Crystal	Space group	System	Theory	Remark	Result
Te<sub>2</sub>Zr	R-3m	-1.2% [11-20] uniaxial strain	HSEsol+SOC	-	computed band gap 0.00 eV
Ag<sub>3</sub>Al<sub>2</sub>Cd<sub>3</sub>	P-62m	-	PET-OMAD-S (machine-learned potential)	-	elastic constant C44 10.81 GPa; Poisson's ratio (Hill average) 0.392; longitudinal speed of sound in a polycrystal 3.538 km/s; transverse speed of sound in a polycrystal 1.492 km/s; elastic Debye temperature 188.0 K
TiCo4Au	F-43m	-	PBEsol+DMFT	-	computed band gap 0.00 eV
Rb6Au4BrCl	I4/mmm	-	BEEF-vdW	-	hole mass (harmonic mean over directions) 0.413 m_e; shear modulus (Hill average) 7.01 GPa; Young's modulus (Hill average) 17.70 GPa; elastic constant C11 21.26 GPa; elastic constant C12 9.65 GPa
Ge<sub>2</sub>Se<sub>5</sub>Sn<sub>2</sub>Te<sub>3</sub>	P1	-	HISS	-	electron effective mass 0.19 electron masses
Ge<sub>2</sub>NiPtZr<sub>2</sub>	P-4m2	-	DFT (LDA)	-	electron effective mass 0.75 electron masses
Ge<sub>5</sub>P<sub>6</sub>Sn	Cm	at a pressure of 6 GPa	rVV10	-	volume 21.0 Å³ per atom
RuTa<sub>2</sub>Ti	Immm	-	hybrid DFT (HSE06)	-	volume 16.3 Å³ per atom
OS<sub>2</sub>W	P6/mmm	-	hybrid DFT (HSE06)	-	elastic Debye temperature 448.0 K
Hf2PdPt3	P4mm	-	hybrid DFT (HSE06)	-	computed band gap 0.00 eV
Ba<sub>2</sub>O<sub>6</sub>SnTi	Fm-3m	-	HISS	-	volume 13.1 Å³ per atom
Cl<sub>2</sub>InK	R-3m	-	DFT-PBEsol	doubtful	mean electronic relative permittivity 3.605; long-wavelength refractive index (mean over directions) 1.899
LiScC	F-43m	-	PET-OMat-S (machine-learned potential)	-	volume 12.5 Å³ per atom
GeMg<sub>2</sub>SiSr<sub>2</sub>	P4mm	-0.75% [110] uniaxial strain	DFT (r2SCAN)	-	lowest optical phonon at the zone centre (negative if imaginary) 96.30 cm⁻¹
Hf<sub>2</sub>Pb	I4/mcm	-	hybrid DFT (HSE06)	-	volume 23.1 Å³ per atom
Co3Si	P63/mmc	+2% biaxial strain in the (10-10) plane	DFT (LDA)	-	volume 10.1 Å³ per atom